DFT results

AuPd [R-3m], biaxially strained by +1% in the (0001) plane by SCAN => average DOS within approximately ±0.2 eV of the Fermi level 0.612 states/eV per atom, mean carrier speed at the Fermi energy 5.224 10⁵ m/s
anti-rutile dititanium nitride by DFT-PBEsol => average DOS within approximately ±0.2 eV of the Fermi level 0.476 states/eV per atom